DFT results

CuAlSiSe4 (I-4); HSE06; calculated largest Eg near the Fermi energy 2.879 eV; calculated energy gap between occupied and unoccupied states 2.879 eV
Zn4S3Se (P3m1), neutral S vacancy (site 2 of 3), 32-atom supercell; PBE0; calculated largest Eg near the Fermi energy 2.667 eV; calculated energy gap between occupied and unoccupied states 2.667 eV
AgCuO (Cmme), neutral Cu on the Ag site, 24-atom supercell; HSE06; calculated largest Eg near the Fermi energy 1.505 eV; calculated energy gap between occupied and unoccupied states 1.505 eV
Hf3ZrO8 (Pmm2); LDA; calculated largest Eg near the Fermi energy 4.358 eV; calculated energy gap between occupied and unoccupied states 4.358 eV
GeS, Pb substituting for Ge in a sheet, 1 in 16; PBEsol; calculated largest Eg near the Fermi energy 1.610 eV; calculated energy gap between occupied and unoccupied states 1.610 eV
LiOH (P4/nmm), Mn-on-Li substitution, substitution level 1/16; r²SCAN+rVV10 (remark: doubtful); calculated largest Eg near the Fermi energy 1.506 eV
HfZrO4 (P2_1/m), neutral Hf vacancy, 24-atom supercell; PBEsol (remark: doubtful); calculated largest Eg near the Fermi energy 3.844 eV
In2PAs (Pmn2_1), Sb-on-As substitution, substitution level 1/8; HSE06; calculated largest Eg near the Fermi energy 0.877 eV; calculated energy gap between occupied and unoccupied states 0.877 eV
MgZnO2 (P3m1), Li-on-Zn substitution (site 2 of 2), substitution level 1/8; LDA+U; calculated largest Eg near the Fermi energy 2.123 eV; calculated energy gap between occupied and unoccupied states 0.000 eV; vs measured: Mg0.5Zn0.5O (alloy): band gap = 4.5 eV (film, metastable solid solution)
InGaPAs (R3m), Zn substituting for In, 25% Zn; r2SCAN; calculated largest Eg near the Fermi energy 0.746 eV; calculated energy gap between occupied and unoccupied states 0.000 eV
HfZrGe2O8 (I-4), F-on-O substitution (site 1 of 2), substitution level 1/16; PBEsol; calculated largest Eg near the Fermi energy 2.588 eV; calculated energy gap between occupied and unoccupied states 0.136 eV
CdCl2-type CdBr2 (R-3m); vdW-DF-cx; calculated largest Eg near the Fermi energy 2.888 eV; calculated energy gap between occupied and unoccupied states 2.888 eV; vs measured: band gap = 4.47 eV